Computed values

- Mg4InGaNb2N8 (Pm): MACE-MPA-0 (machine-learned potential) minimum optical phonon frequency ω_min at the Γ point (imaginary modes negative) 98.18 cm⁻¹
- Li3POSe3 (Cm): DFT-r2SCAN hole effective mass mh* harmonically averaged over directions 1.055 m₀
- O6 Sr1 V2 (C2/m, #12): DFT-PBEsol minimum optical phonon frequency ω_min at the Γ point (imaginary modes negative) 92.18 cm⁻¹, direction-averaged optical dielectric constant 5.073, direction-averaged n(0) 2.252
- In4GeP2S (I-42m): DFT-r2SCAN ρ_calc 4.857 g/cm3, nearest-neighbor distance averaged over all atoms 2.580 angstrom, lattice constant a 5.953 angstrom, c-axis lattice parameter 12.08 angstrom, mean distance d_avg of the 4 nearest atoms from the P site 2.569 angstrom
- MgCdSTe (R3m): DFT-HSE06 formation enthalpy -0.94 eV per atom
- Au1 Pd1 Ti1 (I4mm, #107): DFT-HSE06 density of states N(E) averaged over approximately EF ± 0.2 eV 0.327 states/eV per atom, average electron speed at the Fermi level 5.381 10⁵ m/s
- Hf1 Ni1 Sc1 (P4/nmm, #129): DFT-PBEsol density of states N(E) averaged over approximately EF ± 0.2 eV 0.912 states/eV per atom, Hill-averaged shear modulus GH 37.83 GPa, VRH Young's modulus 100.8 GPa, elastic stiffness coefficient c11 150.9 GPa, elastic stiffness coefficient c12 60.00 GPa, elastic stiffness coefficient c13 79.58 GPa
- TiVS4 (P2/m): HSE06+D3(BJ) calculated band gap 0.00 eV
- Ru (Cmcm, #63): vdW-DF-C09 density of states N(E) averaged over approximately EF ± 0.4 eV 0.817 states/eV per atom
- BaY2Ag3 (P4/mmm): mBEEF calculated band gap 0.00 eV
- Ca1 Mg1 Se2 (Cmcm, #63): SevenNet-0+D3(BJ) (machine-learned potential) formation enthalpy -1.61 eV per atom
- paramontroseite VO2 (Pnma), +2% biaxial strain in the (001) plane: DFT (LDA) net magnetization 0.33 Bohr magnetons per atom
- C1 Ge4 Si3 (Pm, #6), -2.4% biaxial strain in the (100) plane: PET-OMat-S (machine-learned potential) elastic strain energy 12.55 meV per atom, average in-plane stress (tensile positive) -4.487 GPa
- B3 C1 Pt8 (P422, #89), on the lattice of Fe8B3C: DFT-PBEsol density of states N(E) averaged over approximately EF ± 0.4 eV 0.347 states/eV per atom
- As1 Ga1 In3 P3 (Amm2, #38): DFT-HSE06 (remark: without LO-TO splitting) highest Γ-point phonon frequency 341 cm⁻¹
- Ag1 O3 V1 (Cm, #8): HSE06+BSE binding energy of the first direct exciton 0.944 eV, lowest optically allowed excitonic transition energy 2.573 eV